Calculated properties

| compound | symmetry | case | theory | remark | minimum stable charge q_min [e] |
|---|---|---|---|---|---|
| tetragonal PTO | P4mm | Fe incorporated on the Pb sublattice (Fe_Pb) | HSE06 | a charge may not be stable; this method missed its lab check | -2 |
| ordered In0.5Al0.5P | P-4m2 | Ge incorporated on the In sublattice (Ge_In) | HSE06 | a lower state may be missing; a charge may not be stable; a further charge may be stable; this method missed its lab check | -1 |
| 3R-MoS2 | R3m | Ba on Mo's site | DD-RSH-CAM | a charge may not be stable; a further charge may be stable | -2 |
| ordered Mg0.5Zn0.5Se | P-4m2 | Ba incorporated on the Zn sublattice (Ba_Zn), ordered phase of the alloy | DD-RSH-CAM | a further charge may be stable | 0.00 |
| ordered Ga0.75Al0.25P | P-43m | Ag incorporated on the Ga sublattice (Ag_Ga), ordered phase of the alloy | HSE06 | - | -2 |
| anatase titania | - | Er incorporated on the Ti sublattice (Er_Ti) | HSE06 | a further charge may be stable; not checked against measurements | -1 |
| Dy2O3 | Ia-3 | interstitial Ag | r²SCAN with HSE06 band edges | a lower state may be missing; the guest may have taken a host atom's site; the carriers may be the host's own; a further charge may be stable | -1 |
| monoclinic HfO2 | P21/c | Rh on Hf's site | r²SCAN with HSE06 band edges | a further charge may be stable | -5 |
| B-tantala | C2/c | Co at an interstitial site (Co_i) | HSE06 | a lower state may be missing; a further charge may be stable; this method missed its lab check | 0.00 |
| stibnite antimony sulfide | Pnma | Ru at an interstitial site (Ru_i) | DD-RSH-CAM | a lower state may be missing; this method missed its lab check | -4 |
| ordered In0.25Al0.75As | P-43m | F incorporated on the As sublattice (F_As), ordered phase of the alloy | r²SCAN with HSE06 band edges | a charge may not be stable | -2 |
| rhombohedral BTO | - | Mg incorporated on the Ba sublattice (Mg_Ba) | DD-RSH-CAM | a further charge may be stable | 0.00 |
| ordered AlSb0.5As0.5 | P-4m2 | Ru at an interstitial site (Ru_i), ordered phase of the alloy | DD-RSH-CAM | a lower state may be missing; this method missed its lab check | 0.00 |
| zinc-blende AlP | F-43m | Pb on Al's site | DD-RSH-CAM | a lower state may be missing; a charge may not be stable; a further charge may be stable; this method missed its lab check | -1 |
| calcium fluoride | Fm-3m | Zr incorporated on the Ca sublattice (Zr_Ca) | HSE06 | a further charge may be stable | -2 |
| ordered AlSb0.125As0.875 | F-43m | Mg at an interstitial site (Mg_i), ordered phase of the alloy | r²SCAN with HSE06 band edges | a lower state may be missing; the guest may have taken a host atom's site; a further charge may be stable | 0.00 |
| corundum (aluminum oxide) | - | P at an interstitial site (P_i) | r²SCAN with HSE06 band edges | a lower state may be missing; the guest may have taken a host atom's site | -3 |
| β-silicon nitride | - | Ge incorporated on the Si sublattice (Ge_Si) | DD-RSH-CAM | a charge may not be stable; the carriers may be the host's own | -4 |
| GaAl3P4 | P-43m | Cu on Al's site, an ordered alloy | HSE06 | this method missed its lab check | -2 |
| GaAlSb2 | P-4m2 | interstitial Si, an ordered alloy | DD-RSH-CAM | a lower state may be missing; a charge may not be stable; a further charge may be stable; this method missed its lab check | -2 |
| orthorhombic germanium monoselenide | - | Au incorporated on the Ge sublattice (Au_Ge) | DD-RSH-CAM | a charge may not be stable; a further charge may be stable; this method missed its lab check | -3 |
| Al7BN8 | Cm | Co incorporated on the Al sublattice (Co_Al), ordered compound, not a random alloy, Wyckoff site 4b, 4 × N at d_avg = 1.90 Å | DD-RSH-CAM | a charge may not be stable; this method missed its lab check | -2 |
| α-As2Te3 | C2/m | interstitial Pd | HSE06 | a lower state may be missing; a further charge may be stable; this method missed its lab check | 0.00 |
| ordered Mg0.25Zn0.75Se | P-43m | Sb incorporated on the Se sublattice (Sb_Se), ordered phase of the alloy | HSE06 | a further charge may be stable; not checked against measurements | -1 |
| indium(III) arsenide | - | Co at an interstitial site (Co_i) | HSE06 | a lower state may be missing; a further charge may be stable; this method missed its lab check | 0.00 |
| PbZrO3 | Pbam | Er on Pb's site, on the 4h site with 8 O neighbours at a mean 2.73 Å | r²SCAN with HSE06 band edges | this method missed its lab check | -1 |
| MgAl2O4 spinel | Fd-3m | K on Mg's site | HSE06 | a further charge may be stable; not checked against measurements | -1 |
| ordered Mg0.75Cd0.25Te | P-43m | Sb incorporated on the Cd sublattice (Sb_Cd), ordered phase of the alloy | r²SCAN+rVV10 with HSE06 band edges | - | -1 |
| wurtzite cadmium sulphide | P63mc | Bi incorporated on the Cd sublattice (Bi_Cd) | DD-RSH-CAM | a further charge may be stable | 0.00 |
| ordered In0.25Al0.75P | P-43m | W at an interstitial site (W_i), ordered phase of the alloy | HSE06 | a lower state may be missing; this method missed its lab check | 0.00 |
| 2H-MoSe2 | P63/mmc | Gd on Mo's site | HSE06 | a charge may not be stable; not checked against measurements | -3 |
| Ta3N5 | Cmcm | Pt on Ta's site, on the 8f site with 6 N neighbours at a mean 2.09 Å | HSE06 | a further charge may be stable; a charge may not be stable | -3 |